DFT results

Q: What does r2SCAN on HSE06 geometries give for the C_{Si}-Mg_{Si} complex in 4H-silicon carbide (P63mc, No. 186) (4H polytype, charge +1, spin 3/2, on the hexagonal site of Si and the quasi-cubic site of Si, about Cs symmetry, nucleus: Si with 4 C at 1.85 to 1.89 Å, 4.48 Å from the atom with the most spin, mean of 2 alike) (remark: the isotropic part lacks core polarization)?
A: The ²⁹Si isotropic hyperfine coupling constant is 9.02 MHz and the A_dip(²⁹Si) (A∥ = A_iso + 2A_dip) is -0.66 MHz.